reaction Co(acac)2(g) + 8 O2(g) → Co(s) + 10 CO2(g) + 7 H2(g), acac: acetylacetonate by r2SCAN+rVV10//rev-vdW-DF2 (remark: this method missed its lab check, putting depositions too far uphill) → electronic contribution to the reaction energy -28.87 eV, reaction free energy at 200 °C with each gas at 1 bar -34.56 eV, reaction free energy at 300 °C with each gas at 1 bar -35.51 eV, reaction free energy at 400 °C with each gas at 1 bar -36.47 eV
reaction Rh(MeCp)(chd)(g) + 53/2 N2O(g) → Rh(s) + 12 CO2(g) + 5 H2(g) + 53/2 N2(g) + 5/2 H2O(g), chd: 1,3-cyclohexadiene by r2SCAN+rVV10//rev-vdW-DF2 (remark: this method missed its lab check, putting depositions too far uphill) → electronic contribution to the reaction energy -63.56 eV, reaction free energy at 200 °C with each gas at 1 bar -78.32 eV, reaction free energy at 300 °C with each gas at 1 bar -80.97 eV, reaction free energy at 400 °C with each gas at 1 bar -83.67 eV
the reaction Ni(CO)4(g) → Ni(s) + 2 C(s) + 2 CO2(g) by RPBE//rev-vdW-DF2 (remark: this method missed its lab check, putting depositions too far uphill) → electronic contribution to the reaction energy -1.62 eV, reaction free energy at 200 °C with each gas at 1 bar -1.76 eV, reaction free energy at 300 °C with each gas at 1 bar -1.80 eV, reaction free energy at 400 °C with each gas at 1 bar -1.84 eV
reaction Zr(CH3)2Cp2(g) + Si2H6(g) → ZrSi2(s) + CpH(g) + 7/2 C2H4(g) + H2(g) by rev-vdW-DF2 (remark: this method missed its lab check, putting depositions too far uphill) → electronic contribution to the reaction energy 0.80 eV, reaction free energy at 200 °C with each gas at 1 bar -1.38 eV, reaction free energy at 300 °C with each gas at 1 bar -1.85 eV, reaction free energy at 400 °C with each gas at 1 bar -2.31 eV
reaction TaI5(g) + 3/2 [AlI3]2(g) + 7 H2(g) → Al3Ta(s) + 14 HI(g) by rev-vdW-DF2 (remark: this method missed its lab check, putting depositions too far uphill) → electronic contribution to the reaction energy 11.76 eV, reaction free energy at 200 °C with each gas at 1 bar 8.10 eV, reaction free energy at 300 °C with each gas at 1 bar 7.43 eV, reaction free energy at 400 °C with each gas at 1 bar 6.78 eV
MoOCl4(g) + 4 Al(CH3)3(g) -> Mo(s) + 4 Al(CH3)2Cl(g) + CO(g) + 3 CH4(g) by r2SCAN+rVV10//rev-vdW-DF2 (remark: this method missed its lab check, putting depositions too far uphill) → electronic contribution to the reaction energy -4.06 eV, reaction free energy at 200 °C with each gas at 1 bar -5.81 eV, reaction free energy at 300 °C with each gas at 1 bar -6.17 eV, reaction free energy at 400 °C with each gas at 1 bar -6.52 eV
reaction Ni(iPr-dad)2(g) + SiH3Cl(g) → NiSi(s) + 2 iPr-dad(g) + H2(g) + HCl(g), iPr-dad: 1,4-diisopropyl-1,4-diazabutadiene by rev-vdW-DF2 (remark: this method missed its lab check, putting depositions too far uphill) → electronic contribution to the reaction energy 0.38 eV, reaction free energy at 200 °C with each gas at 1 bar -1.30 eV, reaction free energy at 300 °C with each gas at 1 bar -1.62 eV, reaction free energy at 400 °C with each gas at 1 bar -1.94 eV
reaction Ni(acac)2(g) → Ni(s) + 3 C2H4(g) + 4 CO(g) + H2(g), acac: acetylacetonate by rev-vdW-DF2 (remark: this method missed its lab check, putting depositions too far uphill) → electronic contribution to the reaction energy 6.92 eV, reaction free energy at 200 °C with each gas at 1 bar 0.99 eV, reaction free energy at 300 °C with each gas at 1 bar -0.09 eV, reaction free energy at 400 °C with each gas at 1 bar -1.16 eV
reaction TiI4(g) + N2H4(g) → TiN(s) + 1/2 N2(g) + 4 HI(g) by r2SCAN+rVV10//rev-vdW-DF2 (remark: this method missed its lab check, putting depositions too far uphill) → electronic contribution to the reaction energy 0.64 eV, reaction free energy at 200 °C with each gas at 1 bar -1.41 eV, reaction free energy at 300 °C with each gas at 1 bar -1.71 eV, reaction free energy at 400 °C with each gas at 1 bar -2.02 eV
reaction WH2Cp2(g) + 5 HCHO(g) → W(s) + 5 C2H2(g) + 5 CO(g) + 6 H2(g) by r2SCAN+rVV10//rev-vdW-DF2 (remark: this method missed its lab check, putting depositions too far uphill) → electronic contribution to the reaction energy 13.24 eV, reaction free energy at 200 °C with each gas at 1 bar 4.96 eV, reaction free energy at 300 °C with each gas at 1 bar 3.51 eV, reaction free energy at 400 °C with each gas at 1 bar 2.05 eV
reaction 1/2 [CoCl2]2(g) + 22/3 SiH2Cl2(g) → CoSi2(s) + 2/3 SiCl4(g) + 14/3 SiHCl3(g) + 5 H2(g) by r2SCAN+rVV10//rev-vdW-DF2 (remark: this method missed its lab check, putting depositions too far uphill) → electronic contribution to the reaction energy -3.68 eV, reaction free energy at 200 °C with each gas at 1 bar -4.47 eV, reaction free energy at 300 °C with each gas at 1 bar -4.59 eV, reaction free energy at 400 °C with each gas at 1 bar -4.73 eV
overall reaction Pt(PF3)4 (g) + 2O2 (g) → Pt (s) + 4POF3 (g) by RPBE//rev-vdW-DF2 (remark: this method missed its lab check, putting depositions too far uphill) → electronic contribution to the reaction energy -8.79 eV, reaction free energy at 200 °C with each gas at 1 bar -9.27 eV, reaction free energy at 300 °C with each gas at 1 bar -9.37 eV, reaction free energy at 400 °C with each gas at 1 bar -9.45 eV
reaction Ir(C2H4)2Cp(g) + 5/6 chd(g) → Ir(s) + 25/18 C6H6(g) + 17/6 C2H4(g), chd: 1,3-cyclohexadiene by rev-vdW-DF2 (remark: this method missed its lab check, putting depositions too far uphill) → electronic contribution to the reaction energy -0.74 eV, reaction free energy at 200 °C with each gas at 1 bar -2.61 eV, reaction free energy at 300 °C with each gas at 1 bar -2.97 eV, reaction free energy at 400 °C with each gas at 1 bar -3.32 eV
the reaction Ni(CH2CHCH2)Cp(g) + 13 AlH(CH3)2(g) → NiAl3(s) + Al(CH2CHCH2)(CH3)2(g) + AlCp(g) + 8 Al(CH3)3(g) + 13/2 H2(g) by r2SCAN+rVV10//rev-vdW-DF2 (remark: this method missed its lab check, putting depositions too far uphill) → electronic contribution to the reaction energy -7.76 eV, reaction free energy at 200 °C with each gas at 1 bar -7.66 eV, reaction free energy at 300 °C with each gas at 1 bar -7.70 eV, reaction free energy at 400 °C with each gas at 1 bar -7.74 eV
the reaction 3 Hf(N(CH3)2)3Cp(g) + 4 NH3(g) → Hf3N4(s) + 3 CpH(g) + 9/2 C2H4(g) + 9 HCN(g) + 18 H2(g) by rev-vdW-DF2 (remark: this method missed its lab check, putting depositions too far uphill) → electronic contribution to the reaction energy 21.57 eV, reaction free energy at 200 °C with each gas at 1 bar -1.00 eV, reaction free energy at 300 °C with each gas at 1 bar -4.70 eV, reaction free energy at 400 °C with each gas at 1 bar -8.42 eV
reaction 2 MoF5(g) + 10/3 (CH3)2NNH2(g) → Mo2N(s) + 10/3 CH3NCH2(g) + 7/6 N2(g) + 10 HF(g) by optB88-vdW//rev-vdW-DF2 (remark: this method missed its lab check, putting depositions too far uphill) → electronic contribution to the reaction energy 2.42 eV, reaction free energy at 200 °C with each gas at 1 bar -4.27 eV, reaction free energy at 300 °C with each gas at 1 bar -5.51 eV, reaction free energy at 400 °C with each gas at 1 bar -6.77 eV